First-principles data

## monoclinic lithium chromium pyrophosphate (LiCrP2O7) (P21)
PBEsol results
maximum spin magnetic moment on a single atom: 2.494 μB

## Fe7Ir (I4/mmm), (100) surface, 4.0 Å film
PBEsol+DMFT results
maximum dynamically screened moment of a d shell in the paramagnetic state: 2.657 μB
largest instantaneous d-electron local moment: 2.846 μB

## Pb3SnSe4 (I4/mmm), (100) surface, 9.1 Å film
LDA results
valence band maximum below the vacuum level: 4.49 eV

## cubic calcium hexafluorotitanate (CaTiF6) (Fm-3m), (0 0 1) surface plane, 12.3 Å film
HSE06 results
electron affinity (EA): 4.01 eV

## orthorhombic Nb8MoRh7 (Cmmm), far pair
PBEsol results
minimum distance between the two molybdenum atoms: 4.106 Å

## trigonal Ti8Al2C3N3 (P3m1)
HSE06 results
density of states within about 0.4 eV of the Fermi energy: 0.327 states/eV per atom

## hexagonal PdAuAg6 (P-6m2), neutral antisite Au on the Ag sublattice (site 1 of 2), 24-atom cell, from the pure elements
r2SCAN+SOC results
remark: doubtful: it includes the strain energy of another functional's geometry
defect formation energy: -0.14 eV

## tetragonal lead titanate, Sc-for-Pb substitution, 1 in 8
r2SCAN0 results
computed largest Eg near the Fermi energy: 2.293 eV
total spin magnetic moment of the cell: 1 μB
maximum spin magnetic moment on a single atom: 0.355 μB

## hexagonal TaMo3Se6Te2 (P-6m2), In-for-Mo substitution (site 1 of 2), 1 in 12
HSE06+D3(BJ) results
remark: doubtful: the cells may differ in a second way, such as a distortion that only some of them made, so their differences needn't come from the stated change
density of states within about 0.4 eV of the Fermi energy: 0.334 states/eV per atom

## cubic TiNb(1 1 0) slab (Pm-3m), 18.2 Å film
HSE06 results
computed band gap: 0.00 eV

## monoclinic In2AlAs2Sb (Cm)
PET-OMAD-S (machine-learned potential) results
G_VRH: 25.07 GPa
VRH Young's modulus: 64.92 GPa
isotropic Poisson ratio (VRH): 0.295
empirically estimated Vickers hardness: 3.786 GPa
longitudinal sound speed in the polycrystalline material: 4.078 km s⁻¹
S-wave velocity of the polycrystalline material: 2.200 km s⁻¹

## orthorhombic Ba6Sc3AlO12 (Amm2)
HSE06 results
remark: doubtful: it includes the strain energy of another functional's geometry
formation energy referenced to the I4/mmm phases of Ba3Al2O6 and Ba3Sc2O6: 0.860 meV per atom

## L12 ScAl3 (Pm-3m)
LDA results
density of states within about 0.4 eV of the Fermi energy: 0.312 states/eV per atom

## Mn2As (F-43m), (110) surface, 5.8 Å film
PBEsol+SOC results
remark: doubtful: the run may have ended in a false, metastable or unconverged electronic or spin state
magnetic moment: 0.56 μB per atom

## BaYCo4P4 (P4/mmm), neutral N interstitial, 40-atom cell, from the pure elements
SOGGA11 results
remark: doubtful: it includes the strain energy of another functional's geometry
defect formation energy: 0.66 eV

## Ag2CuSnSe4 (I-42m)
mBEEF results
density of states within about 0.4 eV of the Fermi energy: 0.511 states/eV per atom

## tetragonal Cs2ZnSnTe4(1 0 0) slab (I-42m), 18.0 Å film
r2SCAN+SOC results
remark: doubtful: it includes the strain energy of another functional's geometry
specific surface energy: 0.19 J m⁻²

## monoclinic Ni3AlZn2Ga (C2/m)
r2SCAN results
volume per atom: 13.0 A^3/atom

## rhombohedral Rh3Te8 (R-3)
r2SCAN results
density of states within about 0.4 eV of the Fermi energy: 0.326 states/eV per atom

## KAsSe2 (Cc), I substituting for Se (site 2 of 4), 1 in 16
HSE06 results
remark: doubtful
computed largest Eg near the Fermi energy: 0.985 eV

## orthorhombic Sr4SiGeO8 (Cmmm)
AM05 results
formation energy referenced to the I4/mmm phases of Sr2SiO4 and Sr2GeO4: -0.597 meV per atom

## monoclinic HfFe6Zn6 (C2/m), neutral Zn vacancy (site 3 of 3), 26-atom cell, from the pure elements
MACE-MPA-0 (machine-learned potential) results
defect formation energy: 1.29 eV

## orthorhombic BeSnPAs (I212121), Ga-for-Sn substitution, 1 in 8
PBEsol results
remark: doubtful
substitution energy E_sub: -0.04 eV

## Fe6SiGe2 (P31m)
HSE06 results
density of states within about 0.4 eV of the Fermi energy: 0.408 states/eV per atom
spin polarization ratio near the Fermi energy: -37.53 %
maximum spin magnetic moment on a single atom: 2.953 μB